Calculations on a rhenium dopant on a tantalum site (Re$_\text{Ta}$) in alpha-Ta$_2$C (P$\bar{3}$m1, no. 164) (1 in every 18 substituted) with r²SCAN+D3(BJ)-ATM yield an electronic DOS in a window of about ±0.4 eV centered on the Fermi energy of 0.294 states/eV per atom.